| Formula | Symmetry | Theory | Remark | Energy of formation [eV/atom] |
|---|---|---|---|---|
| ZnHgSeTe | Pmm2 | RPBE+D3 | doubtful: it includes the strain energy of another functional's geometry | -0.3 |